Calculated properties

We ran DFT-r2SCAN on Zr$_4$Rh$_3$Cu (Pmmm) and found that its unscreened plasma frequency is 5.19 eV, its Fermi velocity v$_F$ (rms) is 4.93 ×10⁵ m/s, its product of electrical resistivity ρ and carrier mean free path λ is 9.35 ×10⁻¹⁶ Ω m², its minimum plasma frequency is 4.21 eV, its ħω_p (max) is 6.13 eV and its ρλ product along the best axis is 6.62 ×10⁻¹⁶ Ω m².
When Mg6Pd3Ga (Cmc21) is calculated with DFT-r2SCAN, the unscreened plasma frequency is 4.68 eV, the Fermi velocity v$_F$ (rms) is 7.16 ×10⁵ m/s, the product of electrical resistivity ρ and carrier mean free path λ is 17.1 ×10⁻¹⁶ Ω m², the minimum plasma frequency is 4.22 eV, the ħω_p (max) is 5.07 eV and the ρλ product along the best axis is 14.1 ×10⁻¹⁶ Ω m².
We ran DFT-r2SCAN on CrFe$_2$Ni (I-4m2) and found that its unscreened plasma frequency is 4.13 eV, its Fermi velocity v$_F$ (rms) is 3.48 ×10⁵ m/s, its product of electrical resistivity ρ and carrier mean free path λ is 12.0 ×10⁻¹⁶ Ω m², its minimum plasma frequency is 4.05 eV, its ħω_p (max) is 4.16 eV and its ρλ product along the best axis is 11.9 ×10⁻¹⁶ Ω m².
When Mn$_5$Sb$_4$ (P-6m2) is calculated with DFT-r2SCAN, the unscreened plasma frequency is 3.63 eV, the Fermi velocity v$_F$ (rms) is 4.13 ×10⁵ m/s, the product of electrical resistivity ρ and carrier mean free path λ is 19.6 ×10⁻¹⁶ Ω m², the minimum plasma frequency is 3.17 eV, the ħω_p (max) is 3.83 eV and the ρλ product along the best axis is 17.2 ×10⁻¹⁶ Ω m².
We ran DFT-r2SCAN on Ti$_6$ZnBi (Pm-3) and found that its unscreened plasma frequency is 1.79 eV, its Fermi velocity v$_F$ (rms) is 1.22 ×10⁵ m/s and its product of electrical resistivity ρ and carrier mean free path λ is 20.9 ×10⁻¹⁶ Ω m².
When BaPdPtGa2 (P4/nmm) is calculated with DFT-r2SCAN, the unscreened plasma frequency is 4.49 eV, the Fermi velocity v$_F$ (rms) is 5.48 ×10⁵ m/s, the product of electrical resistivity ρ and carrier mean free path λ is 14.1 ×10⁻¹⁶ Ω m², the minimum plasma frequency is 2.62 eV, the ħω_p (max) is 5.17 eV and the ρλ product along the best axis is 10.4 ×10⁻¹⁶ Ω m².
When Cs$_3$K(O$_2$)$_3$ (R-3c) is calculated with DFT-r2SCAN, the unscreened plasma frequency is 0.60 eV, the Fermi velocity v$_F$ (rms) is 0.51 ×10⁵ m/s, the product of electrical resistivity ρ and carrier mean free path λ is 75.6 ×10⁻¹⁶ Ω m², the minimum plasma frequency is 0.39 eV, the ħω_p (max) is 0.88 eV and the ρλ product along the best axis is 37.9 ×10⁻¹⁶ Ω m².
When SrMgPdAg (R3m) is calculated with DFT-r2SCAN, the unscreened plasma frequency is 5.14 eV, the Fermi velocity v$_F$ (rms) is 8.28 ×10⁵ m/s, the product of electrical resistivity ρ and carrier mean free path λ is 16.2 ×10⁻¹⁶ Ω m², the minimum plasma frequency is 4.10 eV, the ħω_p (max) is 5.59 eV and the ρλ product along the best axis is 14.3 ×10⁻¹⁶ Ω m².
We ran DFT-r2SCAN on Tl2Mn3S6 (C2/m) and found that its unscreened plasma frequency is 2.37 eV, its Fermi velocity v$_F$ (rms) is 3.51 ×10⁵ m/s, its product of electrical resistivity ρ and carrier mean free path λ is 32.6 ×10⁻¹⁶ Ω m², its minimum plasma frequency is 1.89 eV, its ħω_p (max) is 2.94 eV and its ρλ product along the best axis is 22.9 ×10⁻¹⁶ Ω m².
When TiMoAs$_4$ (Cm) is calculated with DFT-r2SCAN, the unscreened plasma frequency is 0.60 eV, the Fermi velocity v$_F$ (rms) is 2.55 ×10⁵ m/s, the product of electrical resistivity ρ and carrier mean free path λ is 393 ×10⁻¹⁶ Ω m², the minimum plasma frequency is 0.37 eV, the ħω_p (max) is 0.78 eV and the ρλ product along the best axis is 272 ×10⁻¹⁶ Ω m².
We ran DFT-r2SCAN on MoCr2Ga (P42/mmc) and found that its unscreened plasma frequency is 3.43 eV, its Fermi velocity v$_F$ (rms) is 3.51 ×10⁵ m/s, its product of electrical resistivity ρ and carrier mean free path λ is 16.5 ×10⁻¹⁶ Ω m², its minimum plasma frequency is 2.66 eV, its ħω_p (max) is 4.61 eV and its ρλ product along the best axis is 10.2 ×10⁻¹⁶ Ω m².
When La4RhAg (C2/c) is calculated with DFT-r2SCAN, the unscreened plasma frequency is 2.14 eV, the Fermi velocity v$_F$ (rms) is 2.36 ×10⁵ m/s, the product of electrical resistivity ρ and carrier mean free path λ is 27.2 ×10⁻¹⁶ Ω m², the minimum plasma frequency is 2.00 eV, the ħω_p (max) is 2.27 eV and the ρλ product along the best axis is 24.0 ×10⁻¹⁶ Ω m².
We ran r²SCAN+rVV10 on RbAl$_2$Br$_8$ (C2/m) and found that its unscreened plasma frequency is 1.91 eV, its Fermi velocity v$_F$ (rms) is 4.03 ×10⁵ m/s, its product of electrical resistivity ρ and carrier mean free path λ is 54.5 ×10⁻¹⁶ Ω m², its minimum plasma frequency is 0.04 eV, its ħω_p (max) is 3.31 eV and its ρλ product along the best axis is 18.2 ×10⁻¹⁶ Ω m².
We ran DFT-r2SCAN on Au$_2$AlSn$_2$ (Cmc2$_1$) and found that its unscreened plasma frequency is 3.75 eV, its Fermi velocity v$_F$ (rms) is 7.13 ×10⁵ m/s, its product of electrical resistivity ρ and carrier mean free path λ is 26.1 ×10⁻¹⁶ Ω m², its minimum plasma frequency is 2.48 eV, its ħω_p (max) is 5.01 eV and its ρλ product along the best axis is 15.3 ×10⁻¹⁶ Ω m².
We ran DFT-r2SCAN on CaCu$_3$Sn$_2$ (C2/m) and found that its unscreened plasma frequency is 4.39 eV, its Fermi velocity v$_F$ (rms) is 6.49 ×10⁵ m/s, its product of electrical resistivity ρ and carrier mean free path λ is 17.5 ×10⁻¹⁶ Ω m², its minimum plasma frequency is 2.89 eV, its ħω_p (max) is 5.90 eV and its ρλ product along the best axis is 9.96 ×10⁻¹⁶ Ω m².
When HfZr$_2$PdCu$_2$Al$_3$ (Amm2) is calculated with DFT-r2SCAN, the unscreened plasma frequency is 2.64 eV, the Fermi velocity v$_F$ (rms) is 3.28 ×10⁵ m/s, the product of electrical resistivity ρ and carrier mean free path λ is 24.6 ×10⁻¹⁶ Ω m², the minimum plasma frequency is 1.92 eV, the ħω_p (max) is 3.61 eV and the ρλ product along the best axis is 14.3 ×10⁻¹⁶ Ω m².
When WNiRhIr (I-4m2) is calculated with DFT-r2SCAN, the unscreened plasma frequency is 4.80 eV, the Fermi velocity v$_F$ (rms) is 3.83 ×10⁵ m/s, the product of electrical resistivity ρ and carrier mean free path λ is 9.60 ×10⁻¹⁶ Ω m², the minimum plasma frequency is 4.57 eV, the ħω_p (max) is 5.22 eV and the ρλ product along the best axis is 7.46 ×10⁻¹⁶ Ω m².
We ran DFT-r2SCAN on Pd12CuAl3 (P4/mmm) and found that its unscreened plasma frequency is 4.09 eV, its Fermi velocity v$_F$ (rms) is 3.40 ×10⁵ m/s, its product of electrical resistivity ρ and carrier mean free path λ is 12.2 ×10⁻¹⁶ Ω m², its minimum plasma frequency is 3.66 eV, its ħω_p (max) is 4.30 eV and its ρλ product along the best axis is 11.1 ×10⁻¹⁶ Ω m².
We ran DFT-r2SCAN on NiRu4Ir (Amm2) and found that its unscreened plasma frequency is 5.45 eV, its Fermi velocity v$_F$ (rms) is 4.36 ×10⁵ m/s, its product of electrical resistivity ρ and carrier mean free path λ is 7.74 ×10⁻¹⁶ Ω m², its minimum plasma frequency is 3.68 eV, its ħω_p (max) is 6.40 eV and its ρλ product along the best axis is 6.05 ×10⁻¹⁶ Ω m².
When Ba$_2$SrAlO (P4/mmm) is calculated with r²SCAN+rVV10, the unscreened plasma frequency is 1.90 eV, the Fermi velocity v$_F$ (rms) is 3.44 ×10⁵ m/s, the product of electrical resistivity ρ and carrier mean free path λ is 48.7 ×10⁻¹⁶ Ω m², the minimum plasma frequency is 1.81 eV, the ħω_p (max) is 2.07 eV and the ρλ product along the best axis is 41.5 ×10⁻¹⁶ Ω m².
When La2MgCu (P4/mmm) is calculated with DFT-r2SCAN, the unscreened plasma frequency is 3.93 eV, the Fermi velocity v$_F$ (rms) is 3.75 ×10⁵ m/s, the product of electrical resistivity ρ and carrier mean free path λ is 13.6 ×10⁻¹⁶ Ω m², the minimum plasma frequency is 3.83 eV, the ħω_p (max) is 3.98 eV and the ρλ product along the best axis is 12.6 ×10⁻¹⁶ Ω m².
We ran DFT-r2SCAN on PuGa$_3$ (P6$_3$/mmc) and found that its unscreened plasma frequency is 2.49 eV, its Fermi velocity v$_F$ (rms) is 2.64 ×10⁵ m/s, its product of electrical resistivity ρ and carrier mean free path λ is 24.9 ×10⁻¹⁶ Ω m², its minimum plasma frequency is 2.14 eV, its ħω_p (max) is 3.08 eV and its ρλ product along the best axis is 17.2 ×10⁻¹⁶ Ω m².
We ran DFT-r2SCAN on Au3Si (Pmmn) and found that its unscreened plasma frequency is 5.52 eV, its Fermi velocity v$_F$ (rms) is 9.01 ×10⁵ m/s, its product of electrical resistivity ρ and carrier mean free path λ is 15.0 ×10⁻¹⁶ Ω m², its minimum plasma frequency is 4.84 eV, its ħω_p (max) is 6.22 eV and its ρλ product along the best axis is 12.5 ×10⁻¹⁶ Ω m².
When Ni$_5$Al (P-62m) is calculated with DFT-r2SCAN, the unscreened plasma frequency is 5.03 eV, the Fermi velocity v$_F$ (rms) is 3.29 ×10⁵ m/s, the product of electrical resistivity ρ and carrier mean free path λ is 7.99 ×10⁻¹⁶ Ω m², the minimum plasma frequency is 4.96 eV, the ħω_p (max) is 5.06 eV and the ρλ product along the best axis is 6.73 ×10⁻¹⁶ Ω m².
We ran r²SCAN+U on GaCrGeO$_6$ (P4$_2$nm) and found that its unscreened plasma frequency is 0.44 eV, its Fermi velocity v$_F$ (rms) is 1.22 ×10⁵ m/s, its product of electrical resistivity ρ and carrier mean free path λ is 319 ×10⁻¹⁶ Ω m², its minimum plasma frequency is 0.44 eV, its ħω_p (max) is 0.45 eV and its ρλ product along the best axis is 290 ×10⁻¹⁶ Ω m².
We ran DFT-r2SCAN on Tb$_3$Se$_4$ (I-43d) and found that its unscreened plasma frequency is 2.56 eV, its Fermi velocity v$_F$ (rms) is 2.99 ×10⁵ m/s and its product of electrical resistivity ρ and carrier mean free path λ is 23.3 ×10⁻¹⁶ Ω m².
We ran DFT-r2SCAN on Sc$_4$CuC$_2$Bi (P-6m2) and found that its unscreened plasma frequency is 3.97 eV, its Fermi velocity v$_F$ (rms) is 5.47 ×10⁵ m/s, its product of electrical resistivity ρ and carrier mean free path λ is 20.7 ×10⁻¹⁶ Ω m², its minimum plasma frequency is 0.86 eV, its ħω_p (max) is 4.82 eV and its ρλ product along the best axis is 14.2 ×10⁻¹⁶ Ω m².
We ran DFT-r2SCAN on NbV$_3$Ga$_2$ (C2/m) and found that its unscreened plasma frequency is 2.43 eV, its Fermi velocity v$_F$ (rms) is 2.46 ×10⁵ m/s, its product of electrical resistivity ρ and carrier mean free path λ is 21.8 ×10⁻¹⁶ Ω m², its minimum plasma frequency is 2.28 eV, its ħω_p (max) is 2.63 eV and its ρλ product along the best axis is 18.8 ×10⁻¹⁶ Ω m².
When Ba$_5$Rh$_2$ (C2/c) is calculated with DFT-r2SCAN, the unscreened plasma frequency is 1.69 eV, the Fermi velocity v$_F$ (rms) is 2.49 ×10⁵ m/s, the product of electrical resistivity ρ and carrier mean free path λ is 45.3 ×10⁻¹⁶ Ω m², the minimum plasma frequency is 1.46 eV, the ħω_p (max) is 1.99 eV and the ρλ product along the best axis is 33.7 ×10⁻¹⁶ Ω m².
We ran DFT-r2SCAN on TaPdGa (I4mm) and found that its unscreened plasma frequency is 4.47 eV, its Fermi velocity v$_F$ (rms) is 5.66 ×10⁵ m/s, its product of electrical resistivity ρ and carrier mean free path λ is 15.0 ×10⁻¹⁶ Ω m², its minimum plasma frequency is 3.91 eV, its ħω_p (max) is 4.73 eV and its ρλ product along the best axis is 12.6 ×10⁻¹⁶ Ω m².
We ran DFT-r2SCAN on BaLaAu$_2$ (P2$_1$/m) and found that its unscreened plasma frequency is 2.85 eV, its Fermi velocity v$_F$ (rms) is 3.28 ×10⁵ m/s, its product of electrical resistivity ρ and carrier mean free path λ is 21.6 ×10⁻¹⁶ Ω m², its minimum plasma frequency is 2.55 eV, its ħω_p (max) is 3.27 eV and its ρλ product along the best axis is 17.2 ×10⁻¹⁶ Ω m².
We ran DFT-r2SCAN on LaScAu$_4$Al$_2$ (R-3m) and found that its unscreened plasma frequency is 5.02 eV, its Fermi velocity v$_F$ (rms) is 6.43 ×10⁵ m/s, its product of electrical resistivity ρ and carrier mean free path λ is 13.5 ×10⁻¹⁶ Ω m², its minimum plasma frequency is 3.93 eV, its ħω_p (max) is 5.49 eV and its ρλ product along the best axis is 11.6 ×10⁻¹⁶ Ω m².